With DFT (PBEsol), we obtain for an orthorhombic Hf2N2Se(100) slab (Immm) (t_film = 3.6 Å) an electron affinity of 3.56 eV.

With HSE06 hybrid DFT, we obtain for a Nb-on-Mo substitution (Nb_Mo) (site 6 of 7) in orthorhombic Ti3Mo13 (Amm2) (1 in every 26 substituted) a substitution energy E_sub of 0.03 eV.

With r2SCAN+rVV10, we obtain for a Si-on-P substitution (Si_P) in a sheet of P2WO8 (1 in every 6 substituted) (remark: doubtful: the cell isn't fully relaxed) a WF of 9.89 eV.

Calculations on a tetragonal La4Cu2O(100) slab (I4/mmm) (t_film = 4.9 Å) with SevenNet-0 (machine-learned potential) yield a surface energy σ of 0.54 J m-2.